First-principles data

The etch step (*O)SiF3 + CH3F(g) → *OCH3 + SiF4(g) (CH3F breaking the last Si-O back bond; once the site has reacted with 2 HF) on single-silanol-terminated (101) surface of α-cristobalite SiO2 with a hydroxyl density of 4.9 nm⁻² (1.63 nm² supercell) was studied in HSE06-D3(BJ)//r²SCAN+rVV10 (remark: the saddle covers only a later part of the step), where its calculated gap of the thin slab with its surface states (at the transition state) equals 4.27 eV.
Within HSE06-D3(BJ)//r²SCAN+rVV10, the etch step (*Si)2(*SiH)Si(NH2) + HCl(g) → (*Si)2SiCl(NH2) + *SiH2 (HCl breaking the Si-Si dimer bond) on (2×1)-reconstructed Si(100) surface with each dimer atom capped by a single H (1.18 nm² supercell) (remark: its k-points omit Γ, so the gap may be too wide) is found to have a calculated gap of the thin slab with its surface states (before the step) of 2.10 eV, a highest occupied level of the slab (before the step, relative to vacuum) of -5.23 eV, a lowest unoccupied level of the slab (before the step, relative to vacuum) of -3.12 eV, a calculated gap of the thin slab with its surface states (at the transition state) of 2.16 eV and a calculated gap of the thin slab with its surface states (with the products adsorbed) of 2.17 eV.
The etch step (*N)3SiF + HF(g) + HF(g) → (*N)2SiF2 + *NH + HF(g) (HF breaking the Si-N back bond, with a second HF as the proton's relay) on amorphous Si3N4 terminated with 4.3 F atoms and 4.3 NH groups per nm² (at the silicon atom that originally has one 1.58 Å Si-F bond and 1.73, 1.77 and 1.80 Å Si-N bonds, losing the 1.80 Å bond, 1.16 nm² per cell) was studied in HSE06-D3(BJ)//r²SCAN+rVV10 (remark: one patch of a glass that a learned potential made; one site of one small amorphous model; the surface is metastable, as it has a lower form), where its calculated gap of the thin slab with its surface states (before the step) equals 4.96 eV, its highest occupied level of the slab (before the step, relative to vacuum) equals -6.93 eV, its lowest unoccupied level of the slab (before the step, relative to vacuum) equals -1.96 eV and its calculated gap of the thin slab with its surface states (at the transition state) equals 4.89 eV.